{"formula": "InAsSb2Se2Te4", "sg": "Imm2", "xc": "GGA-PBEsol", "volume [Å³ per atom]": 27}
{"formula": "NbP", "sg": "I4₁md", "experiment": "a = 3.325, c = 11.38 Å (NbP type, room-temperature phase), density = 6.5 g/cm³ (tetragonal, 298 K)", "xc": "GGA-PBEsol", "lattice constant a [Å]": 3.321, "lattice constant c [Å]": 11.27, "density [g/cm³]": 6.621, "mean distance to the nearest neighbour [Å]": 2.516, "mean distance from Nb to its 6 nearest neighbours [Å]": 2.522}